We ran rev-vdW-DF2 on deposition of solid Ni from gaseous Ni(CH$_2$CHCH$_2$)$_2$ and N$_2$H$_4$ by Ni(CH$_2$CHCH$_2$)$_2$ + 3 N$_2$H$_4$ → Ni + 6 HCN + 8 H$_2$, with all other species gaseous (remark: this method missed its lab check, putting depositions too far uphill) and found that its reaction energy without zero-point or thermal corrections is 6.26 eV, its reaction free energy ΔG(T = 200 °C, p$_i$ = 1 bar for each gas) is -2.24 eV, its reaction free energy ΔG(T = 300 °C, p$_i$ = 1 bar for each gas) is -3.59 eV and its reaction free energy ΔG(T = 400 °C, p$_i$ = 1 bar for each gas) is -4.97 eV.
We ran optB88-vdW//rev-vdW-DF2 on the reaction 2 MoO2F2(g) + 3/2 CH3CH2I(g) → Mo(s) + MoOF4(g) + 3 CO(g) + 3 H2(g) + 3/2 HI(g) (remark: this method missed its lab check, putting depositions too far uphill) and found that its reaction energy without zero-point or thermal corrections is 6.00 eV, its reaction free energy ΔG(T = 200 °C, p$_i$ = 1 bar for each gas) is 2.09 eV, its reaction free energy ΔG(T = 300 °C, p$_i$ = 1 bar for each gas) is 1.45 eV and its reaction free energy ΔG(T = 400 °C, p$_i$ = 1 bar for each gas) is 0.80 eV.
We ran r2SCAN+rVV10//rev-vdW-DF2 on the reaction Co(tmeda)Cl2(g) + CH3OH(g) → Co(s) + CH3N(CH3)CHCHN(CH3)CH3(g) + HCHO(g) + H2(g) + 2 HCl(g) (tmeda: tetramethylethylenediamine) (remark: this method missed its lab check, putting depositions too far uphill) and found that its reaction energy without zero-point or thermal corrections is 4.02 eV, its reaction free energy ΔG(T = 200 °C, p$_i$ = 1 bar for each gas) is 1.49 eV, its reaction free energy ΔG(T = 300 °C, p$_i$ = 1 bar for each gas) is 1.08 eV and its reaction free energy ΔG(T = 400 °C, p$_i$ = 1 bar for each gas) is 0.66 eV.
When the reaction 2 Ti(N(CH3)2)2Cl2(g) + 4 SiH2I2(g) → TiSi2(s) + TiCl4(g) + 2 SiI4(g) + 4 CH3NCH2(g) + 6 H2(g) is calculated with RPBE//rev-vdW-DF2 (remark: this method missed its lab check, putting depositions too far uphill), the reaction energy without zero-point or thermal corrections is 5.22 eV, the reaction free energy ΔG(T = 200 °C, p$_i$ = 1 bar for each gas) is 0.55 eV, the reaction free energy ΔG(T = 300 °C, p$_i$ = 1 bar for each gas) is -0.25 eV and the reaction free energy ΔG(T = 400 °C, p$_i$ = 1 bar for each gas) is -1.06 eV.
We ran RPBE//rev-vdW-DF2 on the reaction W((CH3)3CN)2(N(CH3)2)2(g) → W(s) + 2 CH3C(CH2)CH3(g) + 2 C2H2(g) + 5 H2(g) + 2 N2(g) (remark: this method missed its lab check, putting depositions too far uphill) and found that its reaction energy without zero-point or thermal corrections is 7.04 eV, its reaction free energy ΔG(T = 200 °C, p$_i$ = 1 bar for each gas) is -1.22 eV, its reaction free energy ΔG(T = 300 °C, p$_i$ = 1 bar for each gas) is -2.63 eV and its reaction free energy ΔG(T = 400 °C, p$_i$ = 1 bar for each gas) is -4.05 eV.
We ran rev-vdW-DF2 on the reaction Ru(CH2CHCHCH2)(CO)3(g) + 4 HCHO(g) → Ru(s) + 2 C2H2(g) + 7 CO(g) + 5 H2(g) (remark: this method missed its lab check, putting depositions too far uphill) and found that its reaction energy without zero-point or thermal corrections is 8.67 eV, its reaction free energy ΔG(T = 200 °C, p$_i$ = 1 bar for each gas) is 1.58 eV, its reaction free energy ΔG(T = 300 °C, p$_i$ = 1 bar for each gas) is 0.35 eV and its reaction free energy ΔG(T = 400 °C, p$_i$ = 1 bar for each gas) is -0.88 eV.
We ran rev-vdW-DF2 on the reaction Co(acac)3(g) + 4 SiH3Cl(g) → CoSi2(s) + 3 CH3CCH(g) + 2 SiCl2(g) + 6 CO(g) + 21/2 H2(g) (acac: acetylacetonate) (remark: this method missed its lab check, putting depositions too far uphill) and found that its reaction energy without zero-point or thermal corrections is 15.88 eV, its reaction free energy ΔG(T = 200 °C, p$_i$ = 1 bar for each gas) is 2.61 eV, its reaction free energy ΔG(T = 300 °C, p$_i$ = 1 bar for each gas) is 0.25 eV and its reaction free energy ΔG(T = 400 °C, p$_i$ = 1 bar for each gas) is -2.11 eV.
When Mo(N(CH$_3$)$_2$)4(gas) + 4 Si$_2$Cl$_6$(gas) → MoSi$_2$(solid) + 6 SiCl$_4$(gas) + 4 CH$_3$NCH$_2$(gas) + 2 H$_2$(gas) is calculated with optB88-vdW//rev-vdW-DF2 (remark: this method missed its lab check, putting depositions too far uphill), the reaction energy without zero-point or thermal corrections is 2.09 eV, the reaction free energy ΔG(T = 200 °C, p$_i$ = 1 bar for each gas) is -3.11 eV, the reaction free energy ΔG(T = 300 °C, p$_i$ = 1 bar for each gas) is -4.02 eV and the reaction free energy ΔG(T = 400 °C, p$_i$ = 1 bar for each gas) is -4.93 eV.
We ran rev-vdW-DF2 on the reaction ZrCpCl3(g) + 5 AlH3(N(CH3)3)(g) → ZrAl3(s) + AlCp(g) + AlCl3(g) + 5 N(CH3)3(g) + 15/2 H2(g) (remark: this method missed its lab check, putting depositions too far uphill) and found that its reaction energy without zero-point or thermal corrections is 1.44 eV, its reaction free energy ΔG(T = 200 °C, p$_i$ = 1 bar for each gas) is -3.77 eV, its reaction free energy ΔG(T = 300 °C, p$_i$ = 1 bar for each gas) is -4.77 eV and its reaction free energy ΔG(T = 400 °C, p$_i$ = 1 bar for each gas) is -5.78 eV.
We ran rev-vdW-DF2 on the reaction Ir(acac)(CO)2(g) + 27/2 O3(g) → Ir(s) + 7 CO2(g) + 27/2 O2(g) + 7/2 H2O(g) (acac: acetylacetonate) (remark: this method missed its lab check, putting depositions too far uphill) and found that its reaction energy without zero-point or thermal corrections is -46.32 eV, its reaction free energy ΔG(T = 200 °C, p$_i$ = 1 bar for each gas) is -52.47 eV, its reaction free energy ΔG(T = 300 °C, p$_i$ = 1 bar for each gas) is -53.79 eV and its reaction free energy ΔG(T = 400 °C, p$_i$ = 1 bar for each gas) is -55.08 eV.
We ran optB88-vdW//rev-vdW-DF2 on the reaction 1/2 [Cu(iPr-amd)]2(g) + 1/2 AlCl3(g) → Cu(s) + 1/2 AlCl(g) + CH3CH(CH3)NC(CH3)NC(CH3)CH3(g) + HCl(g) (iPr-amd: N,N'-diisopropylacetamidinate) (remark: this method missed its lab check, putting depositions too far uphill) and found that its reaction energy without zero-point or thermal corrections is 2.30 eV, its reaction free energy ΔG(T = 200 °C, p$_i$ = 1 bar for each gas) is 0.88 eV, its reaction free energy ΔG(T = 300 °C, p$_i$ = 1 bar for each gas) is 0.62 eV and its reaction free energy ΔG(T = 400 °C, p$_i$ = 1 bar for each gas) is 0.36 eV.